First-principles data

[r2SCAN meta-GGA] Eu2LiH4 [#139]: reflectivity for light of wavelength 450 nm = 23 %, reflectivity for light of wavelength 550 nm = 27 %, reflectivity for light of wavelength 633 nm = 30 %, reflectivity for light of wavelength 650 nm = 29 %
[r2SCAN meta-GGA] AlGaCa3 [#63]: reflectivity for light of wavelength 450 nm = 50 %, reflectivity for light of wavelength 550 nm = 62 %, reflectivity for light of wavelength 633 nm = 65 %, reflectivity for light of wavelength 650 nm = 64 %
[r2SCAN meta-GGA] Al3ZnAc [#107]: reflectivity for light of wavelength 450 nm = 62 %, reflectivity for light of wavelength 550 nm = 60 %, reflectivity for light of wavelength 633 nm = 59 %, reflectivity for light of wavelength 650 nm = 59 %
[r2SCAN meta-GGA] In2MgSc2 [#127]: reflectivity for light of wavelength 450 nm = 46 %, reflectivity for light of wavelength 550 nm = 50 %, reflectivity for light of wavelength 633 nm = 55 %, reflectivity for light of wavelength 650 nm = 56 %
[r2SCAN meta-GGA] Al3IrNb12 [#47]: reflectivity for light of wavelength 450 nm = 59 %, reflectivity for light of wavelength 550 nm = 63 %, reflectivity for light of wavelength 633 nm = 65 %, reflectivity for light of wavelength 650 nm = 65 %
[r2SCAN meta-GGA] Ca5In2 [R-3m]: reflectivity for light of wavelength 450 nm = 46 %, reflectivity for light of wavelength 550 nm = 51 %, reflectivity for light of wavelength 633 nm = 56 %, reflectivity for light of wavelength 650 nm = 56 %
[r2SCAN meta-GGA] SnCuRhMn [#216]: reflectivity for light of wavelength 450 nm = 45 %, reflectivity for light of wavelength 550 nm = 43 %, reflectivity for light of wavelength 633 nm = 47 %, reflectivity for light of wavelength 650 nm = 46 %
[r2SCAN meta-GGA] Er5Ge3C [#193]: reflectivity for light of wavelength 450 nm = 45 %, reflectivity for light of wavelength 550 nm = 42 %, reflectivity for light of wavelength 633 nm = 40 %, reflectivity for light of wavelength 650 nm = 40 %
[r2SCAN meta-GGA] Ga5AgSr2 [#63]: reflectivity for light of wavelength 450 nm = 58 %, reflectivity for light of wavelength 550 nm = 56 %, reflectivity for light of wavelength 633 nm = 57 %, reflectivity for light of wavelength 650 nm = 57 %
[r2SCAN meta-GGA] Mo3V2Ta [#123]: reflectivity for light of wavelength 450 nm = 56 %, reflectivity for light of wavelength 550 nm = 58 %, reflectivity for light of wavelength 633 nm = 57 %, reflectivity for light of wavelength 650 nm = 57 %
[r2SCAN meta-GGA] Sn4Au3AgBa2 [#115]: reflectivity for light of wavelength 450 nm = 48 %, reflectivity for light of wavelength 550 nm = 45 %, reflectivity for light of wavelength 633 nm = 50 %, reflectivity for light of wavelength 650 nm = 52 %
[r2SCAN meta-GGA] In5PtMg8 [#119]: reflectivity for light of wavelength 450 nm = 78 %, reflectivity for light of wavelength 550 nm = 78 %, reflectivity for light of wavelength 633 nm = 77 %, reflectivity for light of wavelength 650 nm = 77 %